HSE06 hybrid DFT gives LaPd5 (P6/mmm) (r2SCAN structure) a product ρλ of resistivity and mean free path (constant mean free path, along a) of 14.4 ×10⁻¹⁶ Ω m², a product ρλ of resistivity and mean free path (constant mean free path, along c) of 10.1 ×10⁻¹⁶ Ω m² and a product ρλ of resistivity and mean free path (constant mean free path, from the conductivity's mean over directions) of 12.6 ×10⁻¹⁶ Ω m².